Crystal; Case; Theory; Remark; Log10 of the rate constant of the reaction from the adsorbed state in s⁻¹ (250 °C)
methyl-terminated amorphous SiO2 with residual OH (2.8 Si-CH3 and 1.4 OH per nm²), a model of SiOCH; reaction GeH4 → GeH3* + H* (with the H going to the surface's O, opening one of the surface's Si-O bonds), lateral cell area 1.45 nm², under 10 Pa of gas; transition-state theory on ωB97M-V//r2SCAN+rVV10; "r2SCAN+rVV10 missed its lab check on sticking probabilities; a lower path may exist; one patch of a glass that a learned potential made; the slab may have a lower form; with estimated vibrations"; -17.1